Simulation summary

With HSE06 hybrid DFT, we obtain for orthorhombic Pd2Pt [Cmcm, #63] (-4.5% uniaxial strain parallel to [001]) a volume of 15 Å^3/atom.

With GGA-PBEsol, we obtain for scheelite-type LuVO4 [I41/a] a G_VRH of 61.66 GPa, a VRH Young's modulus of 164.1 GPa, an elastic stiffness c11 of 269.7 GPa, an elastic stiffness c12 of 133.2 GPa, an elastic stiffness c13 of 107.4 GPa and an elastic stiffness c33 of 231.3 GPa.

Calculations on Cu2ZnSiSSe3 [Cm] with WC yield a ΔHf of -0.4 eV per atom.

With HSEsol, we obtain for tetragonal Ni2Si2Ta [I4/mmm, #139] (keeping the HfNi2Si2 lattice) a D(E) averaged from about 0.2 eV below to about 0.2 eV above EF of 0.287 states/eV per atom.